Computed values

Compound & Space group & Case & Method & Computed largest spacing between adjacent energy levels near the Fermi level [eV] & Computed gap between the highest occupied and lowest unoccupied levels [eV] & measured \\
\hline
SrScCuTe$_3$ & P2$_1$/m & neutral V$_\text{Sr}$ defect, 24-atom supercell & HSE06 & 0.768 & 0.000 & - \\
chalcopyrite MgGeP$_2$ & - & - & M06-SX & 2.110 & 2.110 & MgGeP2 (sphalerite, F-43m): band gap = 2.0 eV \\